{"formula": "two-dimensional SnSe monolayer with the SnS-type lattice", "case": "under -4% biaxial strain, relaxed from a polar initial structure", "xc": "r2SCAN", "remark": "not checked against measurements", "2D stress in the armchair direction (tensile positive) [N/m]": -1.48, "normal component of the 2D stress tensor along zigzag (tension-positive convention) [N/m]": -2.50}
{"formula": "two-dimensional GeS monolayer with the SnS-type lattice", "case": "under +4% biaxial strain, relaxed from a polar initial structure", "xc": "PBEsol", "remark": "not checked against measurements", "2D stress in the armchair direction (tensile positive) [N/m]": 1.52, "normal component of the 2D stress tensor along zigzag (tension-positive convention) [N/m]": 2.57}
{"formula": "two-dimensional GeSe monolayer with the SnS-type lattice", "case": "under +2% biaxial strain, relaxed from a polar initial structure", "xc": "r2SCAN", "remark": "not checked against measurements", "2D stress in the armchair direction (tensile positive) [N/m]": 0.57, "normal component of the 2D stress tensor along zigzag (tension-positive convention) [N/m]": 1.13}